W5Ta2 in No. 166
functional: DFT-r2SCAN
phonon-limited resistivity at 300 K: 4.8 μΩ cm

TaTi2Si6 in No. 21
functional: DFT-r2SCAN
phonon-limited resistivity at 300 K: 12.6 μΩ cm

Hf3CN2 in No. 71
functional: DFT-r2SCAN
phonon-limited resistivity at 300 K: 12.5 μΩ cm

Zr2HfN in No. 36
functional: DFT-r2SCAN
phonon-limited resistivity at 300 K: 62.0 μΩ cm

orthorhombic Y3Ge5
functional: DFT-r2SCAN
phonon-limited resistivity at 300 K: 123.1 μΩ cm

scandium monogermanide in No. 63
functional: DFT-r2SCAN
phonon-limited resistivity at 300 K: 21.8 μΩ cm

cubic Laves phase lanthanum dialuminide
functional: DFT-r2SCAN
phonon-limited resistivity at 300 K: 50.1 μΩ cm

PtSi2 in No. 58
functional: DFT-r2SCAN
phonon-limited resistivity at 300 K: 27.0 μΩ cm